Crystal, Space group, System, Functional, Remark, "avg. 1NN radial relaxation around the defect (+ outward, − inward) [Å]", Maximum host-atom displacement [Å]
tetragonal VMn2Al5, I4/mmm, "neutral v_{V} center, cell size N_atoms = 32", DFT (r2SCAN), doubtful, -0.001, 0.027